Simulation summary

- VMoMn₂Si₂ (vanadium molybdenum manganese silicide) (space group P6̄2m): r2SCAN direction-averaged CLTE at 300 K (full QHA with r2SCAN) 9.0 ×10⁻⁶ K⁻¹, percentage of the positive CTE contribution offset by negative-Grüneisen modes at 300 K (r2SCAN) 0.00 %
- W₇N (tungsten nitride) (space group I4/m), (101)-oriented surface: r2SCAN surface energy per unit area 3.0 J/m2
- Mg₅Fe(CO₃)₆ (space group P3̄): r2SCAN ΔEf -2.1 eV/atom
- Ba₆SrBi₃F₈ (barium strontium bismuth fluoride) (space group P4mm): r2SCAN+rVV10 transparency bandwidth above the lowest plasmon energy 1.39 eV, spectral bandwidth of optical hyperbolicity 1.79 eV, chroma C* 52, CIELAB L* 52, a* 45, b* (yellowness/blueness) 26
- Cs2InAsTe (space group Ima2): r2SCAN+rVV10 net magnetization 0.0 Bohr magnetons per atom
- Ti₃Rh₂SnO (titanium rhodium tin oxide) (space group Fd3̄m): PBEsol V/N 14 A^3/atom
- NiPt₃Si₄ (nickel platinum silicide) (space group P2₁/m): r2SCAN bulk modulus B0 189 GPa
- ordered Ga₀.₂₅Al₀.₇₅N (space group Pm): Boltzmann equation in r2SCAN off-diagonal share of κ_lat at 300 K with the r2SCAN meta-GGA 0.00 %, ratio of maximum to minimum directional lattice thermal conductivity at 300 K from the Boltzmann transport equation with the r2SCAN functional 1.42, minimum over directions of the lattice thermal conductivity κl at 300 K from r2SCAN Boltzmann transport 123.05 W/mK, mode-averaged phonon linewidth normalized by frequency at 300 K with the r2SCAN meta-GGA 0.2 %, isotropic average of the lattice thermal conductivity tensor at 300 K (Boltzmann transport, r2SCAN meta-GGA) 142.88 W/mK
- Na₃W₂O₇ (sodium tungsten oxide) (space group Cmc2₁): r2SCAN+rVV10, for the best-conducting or the mean polarisation lowest plasmon excitation energy (polarization-averaged or polarized along the best-conducting direction) 1.80 eV
- BiC₂H₂TeCl (space group P3): rev-vdW-DF2 V/N 19 A^3/atom
- PdAg₃H (palladium silver hydride) (space group P4/mmm): r2SCAN, from the Fermi surface average plasma frequency 6.96 eV
- SnC₂H₆F₂ (space group P2₁/c): r2SCAN+rVV10 net magnetization 0.0 Bohr magnetons per atom
- BiCrO₃ (bismuth chromium oxide) (space group R3c): r2SCAN+U rigidity modulus 77 GPa, tensile modulus 194 GPa
- V₅MoGe₂ (vanadium molybdenum germanide) (space group P4̄m2): r2SCAN V/N 14 A^3/atom
- intermetallic TaNb₆Al (space group I4/mmm), (101)-oriented surface: r2SCAN surface energy per unit area 2.3 J/m2
- Sr2MgTeO6 (space group C2/m): r2SCAN ρ 5.65 g/cm3, formation energy ΔEcp relative to the most competing phases -64 meV/atom, cohesive energy 5.01 eV/atom